First-principles data

A native oxygen interstitial in Al2Sr2O5 (Ima2) was studied in r2SCAN, against HSE06's band edges, where its defect's deepest level, from the nearer band edge equals 1.49 eV.

Within r2SCAN, harmonic, InCd2CuSe4 (I-42m) is found to have a lowest optical phonon at Γ (negative if imaginary) by r2SCAN of 49 cm⁻¹, a highest phonon at Γ without the LO shift by r2SCAN of 199 cm⁻¹, a lowest phonon among the waves that double the cell (negative if imaginary) by r2SCAN of 35 cm⁻¹, a most imaginary phonon (negative, or 0 if there is none) by r2SCAN of 0 cm⁻¹, a top of the phonon spectrum by r2SCAN of 211 cm⁻¹ and a mean phonon frequency by r2SCAN of 128 cm⁻¹.

TiAlLiO4 (Imma) was studied in the study of doping limits (r2SCAN, against HSE06's band edges), where its n-type doping limit below the conduction-band bottom equals 0.40 eV and its p-type doping limit above the valence-band top equals 2.46 eV.

Within DFT-r2SCAN, Au2PdHf (Pmmn) is found to have a bulk modulus of 175 GPa.

Within r2SCAN+rVV10, In31MoP32 (Cmm2) is found to have a volume of 25.4 Å³/atom.

Within r2SCAN+rVV10, ordered Bi2Se0.5S2.5 (P21/m) is found to have a volume of 25.6 Å³/atom.

Within DFT-r2SCAN, VSc3N4 (Cmmm) is found to have a shear modulus of 175 GPa and a Young's modulus of 416 GPa.

Within r2SCAN+rVV10, HfGeSe3 (R-3) (elements: metals) is found to have an energy of the cheapest swap of two unlike atoms of 0.49 eV.

Within DFT-r2SCAN, BaSnS2 (P21/c) is found to have an energy of formation of -1.51 eV/atom.

CuPt2Li6 (P6/mmm) was studied in DFT-r2SCAN, where its net moment equals 0.00 μB/atom.

Ta8LuLa7O8N16 (Cm) (spin-restricted) was studied in DFT-HSE06, where its energy of formation equals -2.03 eV/atom.

Within DFT-r2SCAN, Sc24MnSe24S23 (P1) is found to have a bulk modulus of 47 GPa.

Within r2SCAN+rVV10, SnZrO4 (P2/c) is found to have an energy of formation of -2.83 eV/atom.

Within r2SCAN+rVV10, WNa3KO5 (C2/m) is found to have a density of 4.29 g/cm³, an energy above competing phases of 8 meV/atom and a cohesive energy of 4.88 eV/atom.

Within r2SCAN+rVV10, melilite-type ZnBa2Ge2O7 is found to have a volume of 16.1 Å³/atom.

Within DFT-r2SCAN, a (110)-oriented CuV2 surface (Immm) is found to have a work function of 4.50 eV.

Within G0W0 with the Wannier-Mott model (from r2SCAN), Cd2MgSe3 (Imm2) (remark: with the binding by the Wannier-Mott model) is found to have a calculated optical gap by G0W0 and the Bethe-Salpeter equation of 2.54 eV and an energy of the lowest direct exciton by G0W0 and the Bethe-Salpeter equation of 2.54 eV.

Ca8N (Fm-3m) was studied in DFT-r2SCAN, where its largest atomic moment equals 0.05 μB, its magnetisation equals 0.03 T and its size of the spin polarisation at Fermi level equals 2 %.

Within DFT-r2SCAN, CuAs (P63/mmc) is found to have a shear modulus of 30 GPa and a Young's modulus of 82 GPa.

Within DFT-r2SCAN, NiThBN (P4/nmm) is found to have a shear modulus of 103 GPa and a Young's modulus of 265 GPa.

Zn2SnSiN4 (Pmn21) was studied in derived from a search for surface states (r2SCAN+rVV10), where its share of the crystal's semilocal gap that the face keeps equals 89 %.

Helium in an interstitial position in RhSc3O (Cmcm) was studied in DFT-r2SCAN (remark: in a cell of 20 atoms), where its binding energy of one added He atom equals -2.14 eV and its volume that one added He atom takes up equals 3.3 Å³.

Within DFT-r2SCAN, LaNi2In (Pmma) is found to have a mean energy of a set of vacancies of 1.03 eV.

YNaP2O7 (P21) was studied in DD-RSH-CAM with spin-orbit coupling, where its calculated excess of the least direct gap over the band gap by DD-RSH-CAM equals 0.02 eV.

The (110) surface of La2InTe (P4/mmm) was studied in DFT-r2SCAN, where its work function equals 2.92 eV.

Within r2SCAN+rVV10, ordered ZnTe0.75Se0.25 (I-42m) is found to have a shear modulus of 26 GPa and a Young's modulus of 68 GPa.

Within DFT-r2SCAN, zinc in an interstitial position in In6Cd3Mg2 (P-1) is found to have a binding energy of one added Zn atom of -0.45 eV, a voltage for one added Zn atom of -0.22 V, a volume that one added Zn atom takes up of 27.4 Å³ and a change of the cell's net moment with one Zn atom added of 0.00 μB.

A neutral titanium monovacancy in Sn3Ti2O10 (Cmm2) was studied in DFT-r2SCAN, where its change of the net moment by a vacancy equals 0.00 μB.

Within r2SCANh, Cu7AgGe8O8N8 (Cm) is found to have an energy of formation of -0.64 eV/atom.

Fe on Ga's site in SrGa2O4 (P21/c) was studied in r2SCAN, against HSE06's band edges, where its defect's donor level, below the conduction-band bottom equals 3.33 eV, its defect's acceptor level, above the valence-band top equals 4.54 eV and its defect's deepest level, from the nearer band edge equals 1.61 eV.

SnAu2Sc2 (P4/mbm) was studied in DFT-r2SCAN, where its volume equals 20.4 Å³/atom.

Within r2SCANh, CdMg2S3 (Fdd2) is found to have a volume of 23.5 Å³/atom.